{"compound": "YTiSi", "space_group": "P4/nmm", "method": "r2SCAN+rVV10", "magnetic moment [Bohr magnetons per atom]": 0.07}
{"compound": "CuMn2O5 (copper manganese oxide)", "space_group": "C2/c, no. 15", "system": "(10-1) surface", "method": "r2SCAN+U", "remark": "perhaps lowered by a distortion", "specific surface energy [J/m²]": 1.26}
{"compound": "Ca5Al2Bi6", "space_group": "Pbam", "method": "r2SCAN meta-GGA", "average volume per atom [A^3/atom]": 31.0}
{"compound": "Sc7Mg5 intermetallic", "space_group": "Cm, no. 8", "method": "r2SCAN meta-GGA", "max. atomic moment [μB]": 0.50, "μ_0M [T]": 0.00, "absolute value of the spin polarization at E_F [%]": 0.00, "ferromagnetic stabilization energy relative to the lowest competing magnetic order [meV per magnetic atom]": -5}